DFT results

Calculations on Al(CH<sub>2</sub>CHCH<sub>2</sub>)Cl<sub>2</sub> adsorbed on the Al/Ir-terminated IrAl(110) surface with rev-vdW-DF2 yield a longest Al-Cl bond length within the adsorbate of 2.33 Å.
Calculations on Al(CH2CHCH2)Cl2 adsorbed on Al/Rh-terminated RhAl(110) with rev-vdW-DF2 yield a longest Al-Cl bond length within the adsorbate of 2.29 Å.